Computed values

According to TM, TaP (Cmcm) has a formation energy of -0.71 eV atom⁻¹.

According to DFT-r2SCAN, Na2HCl (P4/mmm) has a formation energy of -1.12 eV atom⁻¹.

At the DFT (LDA) level, TiNiAl6 (C2) (remark: doubtful: it includes the strain energy of another functional's geometry) shows a formation energy of -0.30 eV atom⁻¹.

At the DFT-HSE06 level, Zr2Pt2GaAl (P-6m2) (remark: doubtful: it includes the strain energy of another functional's geometry) shows a formation energy of -1.08 eV atom⁻¹.

At the SevenNet-l3i5 (machine-learned potential) level, Mg3La2O6 (R3m) shows a formation energy of -2.79 eV atom⁻¹.

At the DFT-r2SCAN level, Zr4Ru2NiGa (R-3m) shows a formation energy of -0.50 eV atom⁻¹.

At the MS0 level, W5Ag3 (Cmm2) (remark: doubtful: it includes the strain energy of another functional's geometry) shows a formation energy of 0.35 eV atom⁻¹.

According to SCAN, ZrTa3Si2 (Fmm2) (remark: doubtful: it includes the strain energy of another functional's geometry) has a formation energy of -0.56 eV atom⁻¹.

At the DFT-PBEsol level, Ca2CuGe2 (C2/m) shows a formation energy of -0.58 eV atom⁻¹.

At the WC level, SrPt4O8 (R-3m) (remark: doubtful: it includes the strain energy of another functional's geometry) shows a formation energy of -0.86 eV atom⁻¹.

According to rev-vdW-DF2, MnV2S6 (C2/m) has a formation energy of -0.92 eV atom⁻¹.

According to rev-vdW-DF2, Sn4ZrS10 (P-3m1) has a formation energy of -0.75 eV atom⁻¹.